First-principles data

Calculations on formation of cyclo[C(CHCH)CHCHCHCH]* and H* from cyclo[C(CHCH₂)CHCHCHCH]* on the Rh(211) facet with optB88-vdW//rev-vdW-DF2 (remark: the same calculation in rev-vdW-DF2 missed its lab check) yield an activation barrier from the adsorbed reactant of 0.85 eV.
With rev-vdW-DF2, we obtain for the surface reaction MoCl₂_ads → MoCl_ads + Cl_ads on Mo(110) with 5.3 × 10¹⁴ cm⁻² of preadsorbed C (lateral cell area: 1.12 nm²) (remark: this method missed its lab check on clean surfaces' barriers; the surface itself rearranges; the layer has a lower arrangement that the search missed; the layer rearranges into a higher form than its reference, and a lower one may exist) an activation barrier from the adsorbed reactant of 0.15 eV.
With optB88-vdW//rev-vdW-DF2, we obtain for formation of cyclo[CCH(O)CHCHCHCH]* and H* from cyclo[CH(O)CHCHCHCHCH]* on the Ru(101̄1) facet (remark: the same calculation in rev-vdW-DF2 missed its lab check) an activation barrier from the adsorbed reactant of 0.73 eV.
Calculations on the H-transfer step from adsorbed CH₃NC(CH₃)NCH₂ to the Ir(111) surface, CH₃NC(CH₃)NCH₂* → CH₃NC(CH₃)NCH* + H* with r2SCAN+rVV10//rev-vdW-DF2 (remark: the same calculation in rev-vdW-DF2 missed its lab check) yield an activation barrier from the adsorbed reactant of 0.76 eV and an energy of the transition state relative to the gas-phase reactant of -3.01 eV.